[r2SCAN+U] Mg3NiO4 in Cmmm: vibrational free energy F_vib at T = 50 K = 71 meV/atom, vibrational free energy F_vib at T = 100 K = 71 meV/atom, vibrational free energy F_vib at T = 200 K = 66 meV/atom, vibrational free energy F_vib at T = 298 K = 54 meV/atom, vibrational free energy F_vib at T = 600 K = -17 meV/atom, vibrational free energy F_vib at T = 1000 K = -166 meV/atom
[r2SCAN] Gd2Zr2O7 in C2/m: vibrational free energy F_vib at T = 50 K = 60 meV/atom, vibrational free energy F_vib at T = 100 K = 57 meV/atom, vibrational free energy F_vib at T = 200 K = 46 meV/atom, vibrational free energy F_vib at T = 298 K = 26 meV/atom, vibrational free energy F_vib at T = 600 K = -71 meV/atom, vibrational free energy F_vib at T = 1000 K = -257 meV/atom
[r2SCAN] Cr4Al13Si4 in F-43m: vibrational free energy F_vib at T = 50 K = 50 meV/atom, vibrational free energy F_vib at T = 100 K = 49 meV/atom, vibrational free energy F_vib at T = 200 K = 39 meV/atom, vibrational free energy F_vib at T = 298 K = 21 meV/atom, vibrational free energy F_vib at T = 600 K = -76 meV/atom, vibrational free energy F_vib at T = 1000 K = -262 meV/atom
[r2SCAN+U] K2CrCl5·H2O in Pnma: vibrational free energy F_vib at T = 50 K = 83 meV/atom, vibrational free energy F_vib at T = 100 K = 79 meV/atom, vibrational free energy F_vib at T = 200 K = 61 meV/atom, vibrational free energy F_vib at T = 298 K = 34 meV/atom, vibrational free energy F_vib at T = 600 K = -86 meV/atom, vibrational free energy F_vib at T = 1000 K = -298 meV/atom
[r2SCAN+rVV10] BaCdS2 in Pnma: vibrational free energy F_vib at T = 50 K = 26 meV/atom, vibrational free energy F_vib at T = 100 K = 20 meV/atom, vibrational free energy F_vib at T = 200 K = -4 meV/atom, vibrational free energy F_vib at T = 298 K = -39 meV/atom, vibrational free energy F_vib at T = 600 K = -190 meV/atom, vibrational free energy F_vib at T = 1000 K = -450 meV/atom
[r2SCAN] Ag2Cr3SbS8 in R-3m: vibrational free energy F_vib at T = 50 K = 41 meV/atom, vibrational free energy F_vib at T = 100 K = 38 meV/atom, vibrational free energy F_vib at T = 200 K = 24 meV/atom, vibrational free energy F_vib at T = 298 K = -1 meV/atom, vibrational free energy F_vib at T = 600 K = -116 meV/atom, vibrational free energy F_vib at T = 1000 K = -328 meV/atom
[r2SCAN+rVV10] In2SbP in I-42d: vibrational free energy F_vib at T = 50 K = 29 meV/atom, vibrational free energy F_vib at T = 100 K = 23 meV/atom, vibrational free energy F_vib at T = 200 K = 0.0 meV/atom, vibrational free energy F_vib at T = 298 K = -34 meV/atom, vibrational free energy F_vib at T = 600 K = -182 meV/atom, vibrational free energy F_vib at T = 1000 K = -436 meV/atom
[r2SCAN+rVV10] TlErSe2 in R-3m: vibrational free energy F_vib at T = 50 K = 17 meV/atom, vibrational free energy F_vib at T = 100 K = 9 meV/atom, vibrational free energy F_vib at T = 200 K = -22 meV/atom, vibrational free energy F_vib at T = 298 K = -64 meV/atom, vibrational free energy F_vib at T = 600 K = -240 meV/atom, vibrational free energy F_vib at T = 1000 K = -532 meV/atom
[r2SCAN] BaSrMg2F8 in I-4: vibrational free energy F_vib at T = 50 K = 46 meV/atom, vibrational free energy F_vib at T = 100 K = 43 meV/atom, vibrational free energy F_vib at T = 200 K = 28 meV/atom, vibrational free energy F_vib at T = 298 K = 4 meV/atom, vibrational free energy F_vib at T = 600 K = -111 meV/atom, vibrational free energy F_vib at T = 1000 K = -320 meV/atom
[r2SCAN+U] NaFeF3 in Cmcm: vibrational free energy F_vib at T = 50 K = 44 meV/atom, vibrational free energy F_vib at T = 100 K = 42 meV/atom, vibrational free energy F_vib at T = 200 K = 29 meV/atom, vibrational free energy F_vib at T = 298 K = 7 meV/atom, vibrational free energy F_vib at T = 600 K = -102 meV/atom, vibrational free energy F_vib at T = 1000 K = -305 meV/atom
[r2SCAN] Zr2CuGe4 in Cmcm: vibrational free energy F_vib at T = 50 K = 31 meV/atom, vibrational free energy F_vib at T = 100 K = 28 meV/atom, vibrational free energy F_vib at T = 200 K = 11 meV/atom, vibrational free energy F_vib at T = 298 K = -18 meV/atom, vibrational free energy F_vib at T = 600 K = -147 meV/atom, vibrational free energy F_vib at T = 1000 K = -379 meV/atom
[r2SCAN] YAlCO in P63mc: vibrational free energy F_vib at T = 50 K = 70 meV/atom, vibrational free energy F_vib at T = 100 K = 69 meV/atom, vibrational free energy F_vib at T = 200 K = 62 meV/atom, vibrational free energy F_vib at T = 298 K = 48 meV/atom, vibrational free energy F_vib at T = 600 K = -30 meV/atom, vibrational free energy F_vib at T = 1000 K = -188 meV/atom
[r2SCAN] BaZn2(BO3)2 in P-1: vibrational free energy F_vib at T = 50 K = 86 meV/atom, vibrational free energy F_vib at T = 100 K = 83 meV/atom, vibrational free energy F_vib at T = 200 K = 72 meV/atom, vibrational free energy F_vib at T = 298 K = 53 meV/atom, vibrational free energy F_vib at T = 600 K = -36 meV/atom, vibrational free energy F_vib at T = 1000 K = -205 meV/atom
[r2SCAN] filled skutterudite SrFe4Sb12: vibrational free energy F_vib at T = 50 K = 26 meV/atom, vibrational free energy F_vib at T = 100 K = 22 meV/atom, vibrational free energy F_vib at T = 200 K = 0.0 meV/atom, vibrational free energy F_vib at T = 298 K = -33 meV/atom, vibrational free energy F_vib at T = 600 K = -177 meV/atom, vibrational free energy F_vib at T = 1000 K = -429 meV/atom
[r2SCAN] Pr2Mn2O3Se2 in I4/mmm: vibrational free energy F_vib at T = 50 K = 40 meV/atom, vibrational free energy F_vib at T = 100 K = 36 meV/atom, vibrational free energy F_vib at T = 200 K = 19 meV/atom, vibrational free energy F_vib at T = 298 K = -9 meV/atom, vibrational free energy F_vib at T = 600 K = -134 meV/atom, vibrational free energy F_vib at T = 1000 K = -358 meV/atom
[r2SCAN] HfTi2Ni3PdAs4 in Pm: vibrational free energy F_vib at T = 50 K = 34 meV/atom, vibrational free energy F_vib at T = 100 K = 31 meV/atom, vibrational free energy F_vib at T = 200 K = 14 meV/atom, vibrational free energy F_vib at T = 298 K = -13 meV/atom, vibrational free energy F_vib at T = 600 K = -138 meV/atom, vibrational free energy F_vib at T = 1000 K = -364 meV/atom
[r2SCAN] BaAg2GeS4 in I222: vibrational free energy F_vib at T = 50 K = 30 meV/atom, vibrational free energy F_vib at T = 100 K = 24 meV/atom, vibrational free energy F_vib at T = 200 K = 1 meV/atom, vibrational free energy F_vib at T = 298 K = -34 meV/atom, vibrational free energy F_vib at T = 600 K = -181 meV/atom, vibrational free energy F_vib at T = 1000 K = -435 meV/atom
[r2SCAN+rVV10] Cu2HgSiTe2Se2 in Fmm2: vibrational free energy F_vib at T = 50 K = 26 meV/atom, vibrational free energy F_vib at T = 100 K = 19 meV/atom, vibrational free energy F_vib at T = 200 K = -7 meV/atom, vibrational free energy F_vib at T = 298 K = -43 meV/atom, vibrational free energy F_vib at T = 600 K = -199 meV/atom, vibrational free energy F_vib at T = 1000 K = -465 meV/atom
[r2SCAN] γ-K2CO3: vibrational free energy F_vib at T = 50 K = 81 meV/atom, vibrational free energy F_vib at T = 100 K = 78 meV/atom, vibrational free energy F_vib at T = 200 K = 63 meV/atom, vibrational free energy F_vib at T = 298 K = 40 meV/atom, vibrational free energy F_vib at T = 600 K = -63 meV/atom, vibrational free energy F_vib at T = 1000 K = -252 meV/atom
[r2SCAN+rVV10] wurtzite InP in P63mc: vibrational free energy F_vib at T = 50 K = 38 meV/atom, vibrational free energy F_vib at T = 100 K = 34 meV/atom, vibrational free energy F_vib at T = 200 K = 15 meV/atom, vibrational free energy F_vib at T = 298 K = -13 meV/atom, vibrational free energy F_vib at T = 600 K = -140 meV/atom, vibrational free energy F_vib at T = 1000 K = -368 meV/atom
[r2SCAN+U] ScV2O6 in Cm: vibrational free energy F_vib at T = 50 K = 73 meV/atom, vibrational free energy F_vib at T = 100 K = 72 meV/atom, vibrational free energy F_vib at T = 200 K = 64 meV/atom, vibrational free energy F_vib at T = 298 K = 49 meV/atom, vibrational free energy F_vib at T = 600 K = -32 meV/atom, vibrational free energy F_vib at T = 1000 K = -194 meV/atom
[r2SCAN] Na2C2O4 in P21/c: vibrational free energy F_vib at T = 50 K = 99 meV/atom, vibrational free energy F_vib at T = 100 K = 97 meV/atom, vibrational free energy F_vib at T = 200 K = 87 meV/atom, vibrational free energy F_vib at T = 298 K = 71 meV/atom, vibrational free energy F_vib at T = 600 K = -12 meV/atom, vibrational free energy F_vib at T = 1000 K = -170 meV/atom
[r2SCAN+U] BaTb2NiO5 in Immm: vibrational free energy F_vib at T = 50 K = 51 meV/atom, vibrational free energy F_vib at T = 100 K = 49 meV/atom, vibrational free energy F_vib at T = 200 K = 36 meV/atom, vibrational free energy F_vib at T = 298 K = 14 meV/atom, vibrational free energy F_vib at T = 600 K = -92 meV/atom, vibrational free energy F_vib at T = 1000 K = -289 meV/atom
[r2SCAN] delta′-SrSiO3 in P21/c: vibrational free energy F_vib at T = 50 K = 80 meV/atom, vibrational free energy F_vib at T = 100 K = 79 meV/atom, vibrational free energy F_vib at T = 200 K = 69 meV/atom, vibrational free energy F_vib at T = 298 K = 53 meV/atom, vibrational free energy F_vib at T = 600 K = -30 meV/atom, vibrational free energy F_vib at T = 1000 K = -193 meV/atom